Computed values

[PBEsol] Ir1 O4 Ti1 [Cmmm], (100) facet, 6.4 Å thick film: average nearest-neighbor distance ⟨dNN⟩ = 1.891 angstrom, distance between the top and bottom atomic planes of the slab = 5.690 angstrom, closest atom–atom distance = 1.843 angstrom
[rVV10] Cl6 Ga1 Ti1 [R3], 2D sheet, 1 ML: calculated energy gap = 0.3 eV